[DFT-r2SCAN] Ti2SnN (space group P63/mmc, hexagonal), (10-12) face: electron work function = 3.55 eV
[DFT-HSE06] Ag3NbSe4 (space group P-43m): calculated Eg^dir = 2.58 eV, calculated band gap in the presence of spin-orbit coupling = 2.16 eV
[DFT-r2SCAN] K6Nb5V5O28 (space group P31m): ΔHf = -2.64 eV atom⁻¹
[HSEsol] SiC (space group P63, hexagonal): calculated bandgap energy = 3.17 eV; vs experimental value: SiC (4H, P63mc): band gap 3.26 eV (300 K)
[DFT-r2SCAN] Co2Ir3 (space group C2/m, monoclinic): calculated bandgap energy = 0.00 eV
[r2SCAN+rVV10] Tl2BaSiS4 (space group P21/c, monoclinic): G = 11 GPa, modulus of elasticity = 30 GPa
[DFT-r2SCAN] NiPt2Si6 (space group Immm, orthorhombic), (010) face, spin polarization neglected: electron work function = 4.67 eV
[DFT-r2SCAN] Mg2CdSe3 (space group P-3m1, trigonal): crystallographic density Dx = 5.17 g/cm^3, signed distance to the hull of all other phases (positive above) = 58 meV atom⁻¹, cohesion energy = 3.20 eV atom⁻¹
[DFT-r2SCAN] Ba5Sc2Nb14O23F2 (space group I4/mmm, tetragonal): mean atomic volume = 13.9 Å³/atom
[r2SCAN+rVV10] MgInAsTe (space group P3m1): mean atomic volume = 30.5 Å³/atom
[DFT-PBEsol] BaIrTe2 (space group P4/nmm, tetragonal): ΔHf = -0.82 eV atom⁻¹
[DFT-r2SCAN] scheelite-type BaWO4 (space group I41/a, tetragonal): energy gain on self-trapping of an excess electron = 1.02 eV, depth of the electron polaron state below the conduction band minimum = 2.66 eV, W-site electron polaron level below the conduction band edge = 2.66 eV
[DFT-r2SCAN] La4Si4O13 (space group Pc, monoclinic), (10-4) face: E_surf = 1.04 J m⁻²
[RPBE] Fe13Si3 (space group Pm-3m), (110) surface: adsorption energy of atomic oxygen at the GGA-RPBE level = -0.70 eV, adsorption energy of atomic carbon at the GGA-RPBE level = 1.31 eV, DFT-RPBE ΔΔE_ads(C − O) = 2.01 eV
[r2SCAN+rVV10] SrLu2S4 (space group Cmcm, orthorhombic): crystallographic density Dx = 5.78 g/cm^3, signed distance to the hull of all other phases (positive above) = 21 meV atom⁻¹, cohesion energy = 5.76 eV atom⁻¹; vs experimental value: SrLu2S4 (CaFe2O4 type, Pnma): density 5.84 g/cm³ (X-ray density)
[DFT-r2SCAN] Ti4Nb2N7 (space group P-3m1, trigonal): mean atomic volume = 9.9 Å³/atom
[DFT-HSE06] CuMgO2 (space group Cmme, orthorhombic): site magnetic moment (max.) = 0.71 μ_B, μ0M = 0.00 T, E(lowest non-FM order) − E(FM) = -75 meV per magnetic atom
[a search for surface states (r2SCAN)] In2Hf3O9 (space group C2, monoclinic): calculated energy range of the band gap covered by surface states = 0.97 eV, calculated energy by which filled surface states extend into the bandgap = 0.62 eV, calculated extent of unoccupied surface states into the band gap = 0.35 eV
[DFT-r2SCAN] TiTa2Si6 (space group C222): ΔHf = -0.49 eV atom⁻¹
[DFT-r2SCAN] CuMoO4-III, (11-1) face: E_surf = 0.40 J m⁻²
[DFT-r2SCAN] ScNiC2 (space group P4/nmm): magnetic moment per atom = 0.00 μ_B/atom
[PET-MAD, on structures that it relaxed and DFT didn't] In2Nb3Mo3O12 (space group Pmm2, orthorhombic), (100) face (remark: on (100), next to O): Ea(H2(g) dissociative adsorption, MLIP//MLIP) = 2.48 eV, activation energy for H2* dissociation (ML potential energies and geometries) = 2.64 eV, ETS for H2 dissociation (relaxed and evaluated with an ML potential) = 2.48 eV, co-adsorption energy of neighbouring H2 fragments from a machine-learning interatomic potential at its own optimised geometries = 0.45 eV
[DFT-HSE06] Re6GaAs13 (space group R3m, rhombohedral): calculated Eg^dir = 1.32 eV, calculated band gap in the presence of spin-orbit coupling = 1.29 eV
[r2SCAN+D4] graphite (C) (space group P63/mmc, hexagonal): G = 119 GPa, modulus of elasticity = 287 GPa; vs experimental value: shear modulus 9.7 GPa (graphite, polycrystal, 298 K, isotropic graphite, extrapolated to zero porosity), Young's modulus 1000 GPa (graphite, single crystal, whisker, tensile along whisker axis)
[DFT-r2SCAN] Y2Pt (space group Pnma, orthorhombic): G = 25 GPa, modulus of elasticity = 66 GPa
[DFT-r2SCAN] Y2MnIr5B2 (space group P4/mbm, tetragonal), (101) face: E_surf = 2.12 J m⁻²
[HSE06 with spin-orbit coupling where it matters, over all directions] Mg2GaPN4 (space group Pmn21, orthorhombic): effective mass of electrons = 0.33 m_e
[DFT-r2SCAN] Li3CuGa2Al2Ge8N16 (space group Pm), (10-1) surface: E_surf = 1.53 J m⁻²
[r2SCAN+U] Mo3(P2O7)2 (space group P-1, triclinic) (remark: the magnetic order is undecided): magnetic moment per atom = 0.10 μ_B/atom
[DFT-HSE06] La12BiMg3Al5Se27 (space group P1, triclinic): calculated bandgap energy = 2.16 eV
[DFT-r2SCAN] Sc3TaC2 (space group R-3m, rhombohedral): K0 = 112 GPa
[DFT-r2SCAN] ThCo2Si2 (space group I4/mmm, tetragonal), (001) face: r2SCAN energy change on adsorption of H2 without dissociation = -0.13 eV